compound, symmetry, system, method, remark, result
FeZrF6, Fm-3m, -, r2SCAN, -, DOS spin polarization near E_F -100 %; largest local spin magnetic moment μ_spin 3.656 μ_B
CrCo2Ga Heusler alloy, -, "Ge atom occupying a Ga lattice site, 1/8 substitution", r2SCAN, -, DOS spin polarization near E_F 62.97 %; net spin magnetisation per cell 25.55 μ_B; largest local spin magnetic moment μ_spin 1.796 μ_B
Y3Fe2B2N3, I4/mmm, "(100) surface, 3.4 Å film", PBEsol, doubtful, DOS spin polarization near E_F -24.57 %
tetragonal Sc3Co2Pd(110) slab, P4/mmm, film thickness 6.7 Å, BEEF-vdW, -, DOS spin polarization near E_F -20.70 %; largest local spin magnetic moment μ_spin 0.750 μ_B
NiAs-type AuSn, -, "vanadium atom occupying an Au lattice site, 1/16 substitution", HSE06, -, DOS spin polarization near E_F 1.26 %; largest local spin magnetic moment μ_spin 2.809 μ_B
Pd4Cu3Ga2, -, "(10-10) film, about 7 Å thick (on the ordered crystal's own axes), with Mn for the outermost Cu", r2SCAN, doubtful, DOS spin polarization near E_F -0.09 %
orthorhombic CoAl3, Cmcm, "neutral Al vacancy (12-fold site), supercell of 24 atoms", HSE06, -, DOS spin polarization near E_F -2.79 %; net spin magnetisation per cell 3.315 μ_B; largest local spin magnetic moment μ_spin 0.829 μ_B
tetrataenite (FeNi), -, "(110)-oriented surface, film thickness 10.5 Å", vdW-DF, doubtful, DOS spin polarization near E_F -56.38 %
hexagonal Ru2IrCo, P-6m2, -, HSE03, "doubtful: the cells may be in different spin or electronic states, so their differences needn't come from the stated change", DOS spin polarization near E_F -6.90 %
rhombohedral InCoF6, R-3, -, MS-PBEl, -, DOS spin polarization near E_F -99.62 %; largest local spin magnetic moment μ_spin 3.198 μ_B
rhombohedral Co2NiAl4(11-20) slab, R3m, film thickness 4.1 Å, AM05, doubtful, DOS spin polarization near E_F -33.30 %
RuRh8, -, "(100)-oriented film, parent-cubic {110} orientation, thickness of about 8 Å, with replacement of the outermost rhodium by nickel", r2SCAN, -, DOS spin polarization near E_F -10.66 %; largest local spin magnetic moment μ_spin 0.959 μ_B
hexagonal Ho2Fe6BC3, P-6m2, -, mBEEF, -, DOS spin polarization near E_F -64.62 %; largest local spin magnetic moment μ_spin 3.575 μ_B
tetragonal Co2NiCu(100) slab, I-4m2, film thickness 5.3 Å, r2SCAN, doubtful, DOS spin polarization near E_F -61.62 %
tetragonal TiVC(110) slab, I-42d, film thickness 7.3 Å, WC, -, DOS spin polarization near E_F 22.45 %; largest local spin magnetic moment μ_spin 1.685 μ_B
hexagonal Ti2Sn, P63/mmc, "Er atom occupying a Sn lattice site, 25% Er substitution", MVS, -, DOS spin polarization near E_F 2.62 %; net spin magnetisation per cell 2.062 μ_B; largest local spin magnetic moment μ_spin 3.444 μ_B
rhombohedral Co2Ag2Cu(11-20) slab, R3m, film thickness 5.3 Å, r2SCAN, doubtful, DOS spin polarization near E_F -43.29 %
FeCo5Al4, -, "(110)-oriented film, approx. thickness 8 Å, Zn instead of the outermost Al", vdW-DF2, doubtful, DOS spin polarization near E_F -17.74 %
Sc2NbPt9, P4/mmm, "Er substituting for Sc, 1 in 4", HSE06, -, DOS spin polarization near E_F 0.17 %; net spin magnetisation per cell 2.992 μ_B; largest local spin magnetic moment μ_spin 2.998 μ_B
CrPt4Cu3, C2/m, "Ni substituting for Cu (next to 4 Cr and 8 Pt), 1 in 12", PBEsol, "doubtful: the average over energy may be far from the value at the Fermi level itself, and can even change the other way", DOS spin polarization near E_F 27.02 %
orthorhombic NbRuCoAg, Pmmm, "Pt atom occupying a Ru lattice site, 25% Pt substitution", PBEsol, "doubtful: the average over energy may be far from the value at the Fermi level itself, and can even change the other way", DOS spin polarization near E_F -23.69 %
A15 Ti3Pt, -, "Fe atom occupying a Ti lattice site, 1/24 substitution", r2SCAN, -, DOS spin polarization near E_F 1.91 %; net spin magnetisation per cell 0.340 μ_B; largest local spin magnetic moment μ_spin 2.584 μ_B
Ta2Ru3Co3, Pmm2, "Fe substituting for Co (site 1 of 2), 1 in 12", r2SCAN, -, DOS spin polarization near E_F -37.53 %; largest local spin magnetic moment μ_spin 2.568 μ_B
orthorhombic HfTi5C2N4, Pmm2, "Mn atom occupying a Ti lattice site (site 5 of 5), 1/20 substitution", r2SCAN, -, DOS spin polarization near E_F -1.53 %